hexagonal GaN, (Li_Ga–Zn_Ga) defect complex, charge -1, spin 1, about Cs symmetry, nucleus: Ga with 4 N at 1.90 to 1.95 Å, 1.95 Å from the atom with the most spin, mean of 2 alike
functional: DD-PBE0 on HSE06 geometries
⁶⁹Ga quadrupole coupling constant: 17.6 MHz
net unpaired spin inside the atomic Voronoi polyhedron: -0.005 electrons